{"compound": "PtAlSi", "space_group": "F-43m", "system": "(110) surface", "method": "r2SCAN", "work function [eV]": 4.8}
{"compound": "Co1 Si1 V1 (210) surface", "space_group": "Pnma, No. 62", "method": "r2SCAN", "work function [eV]": 4.8}
{"compound": "Pm3Sc3Tl2C2", "space_group": "R-3m", "system": "(11-20) surface", "method": "r2SCAN", "work function [eV]": 2.3}
{"compound": "Au4 Ti1 (231) surface", "space_group": "I4/m, No. 87", "method": "r2SCAN", "work function [eV]": 4.9}